DFT results

Within PBEsol+DMFT, intermetallic V₃In (Pm3̄n) (P = 6 GPa) is found to have a largest paramagnetic-state d-shell local moment at long times of 0.567 μ_B, a max. instantaneous d moment of 1.998 μ_B and a mass enhancement m*/m of 1.534.
In2PdNi (P4/mmm) (on the lattice of Mg2PdNi) was studied in PET-OMat-S (machine-learned potential) (remark: without LO-TO splitting), where its highest-frequency Γ mode without LO–TO splitting equals 233 cm-1.
Na2ZnSnCl6 (R3) was studied in DFT-PBEsol, where its ΔE_f equals -1.4 eV/atom.
Within DFT-HSE06, the titanium molybdenum boride TiMo₂B₄ (Immm) is found to have a ΔE_f of -0.8 eV/atom.
AlB2 (P6/mmm) (+1% uniaxial strain along [0001], other dimensions held) was studied in rSCAN, where its density of electronic states g(E) within roughly 0.2 eV on either side of the Fermi level equals 0.118 states/eV per atom.
LuMgNO (P4/mmm) was studied in DFT-HSE06 (remark: without LO-TO splitting), where its highest-frequency Γ mode without LO–TO splitting equals 540 cm-1.
Within HSE12s, intermetallic CoMo (Pm3̄m) (remark: not the ground state; without LO-TO splitting) is found to have a highest-frequency Γ mode without LO–TO splitting of 271 cm-1.
Within MACE-MPA-0 (machine-learned potential), intermetallic TaRh₂Cu (Pmmm) is found to have a volume of 15 Å3/atom.